Task: estimate the PBEsol result for Co3PbC (Pm-3m).
Answer: magnetic moment 0.33 μ_B/atom

Task: estimate the LDA result for a two-dimensional crystal of Hg1 Se1 Sn1 Te1 (in-plane uniaxial ε = +1.5%, ⊥ shortest lattice translation) (remark: doubtful: the k-mesh, or the interpolation on it, may be too coarse).
Answer: density of states within about 0.2 eV of the Fermi energy 0.358 states/eV per atom